DFT results

rhombohedral PrNiO3 (10-14)
functional: r²SCAN
work function: 5.7 eV

ScIr2Si2 in I4/mmm, (116) surface
functional: r²SCAN
work function: 4.4 eV

scandium selenide (Sc5Se2) in C2/c, no. 15, (20-1) surface
functional: r²SCAN
work function: 3.2 eV

half-Heusler MnNiSb in F-43m, (110) surface
functional: r²SCAN
work function: 4.5 eV

RbIn4 intermetallic in I4/mmm, no. 139, (114) surface
functional: r²SCAN
work function: 3.3 eV

Ti2NbTl in Cmcm, (010) surface
functional: r²SCAN
work function: 4.6 eV

Mg3Cu3Ga8 in Immm, (001) surface
functional: r²SCAN
work function: 4.0 eV

neodymium zinc sulfide (Nd4ZnS3) in I4/mmm, no. 139, (100) surface
functional: r²SCAN
work function: 2.9 eV